Computed values

compound & system & method & remark & initial-state Ga 1s core-level shift (CLS) from the mean Ga binding energy in the defect-free film [eV] & initial-state Ga 1s core-level shift (CLS) from the same atom's binding energy in the pristine structure [eV] \\
\hline
amorphous In-Ga mixed oxide with a molar In-to-Ga ratio of 1:1 & Ga atom (bonded to 4 O; 3.44 Å from the defect) at an O vacancy holding one H (charge +1; as H on metal; the missing O was bonded to 1 In and 2 Ga; nearest metals Ga at 1.9 Å, Ga at 1.9 Å, In at 2.4 Å, In at 3.4 Å and Ga at 3.5 Å) & DFT-r2SCAN & not checked against measurements; a learned potential made the glass; without the cell's charged background, about 0.2 eV higher per unit of positive charge; with the core hole its sign may differ & 0.26 & 0.17 \\